| formula | system | theory | remark | ε(+1/0) − E_VBM, a-Y₂O₃ [eV] |
|---|---|---|---|---|
| interstitial H near the interface of amorphous Y2O3 on amorphous SiO2 | 3.8 Å into the amorphous Y2O3 from interface 1, bonded to 1 O at charge +2, bonded to 3 Y at charge -1 | TASK | one site in one model; a metastable level in HSE06; includes a wider rearrangement of the stack; the H stays a proton, with its electrons on the stack's own atoms; not converged with the cell's size; the same calculation in HSE06 missed its lab check | 3.84 |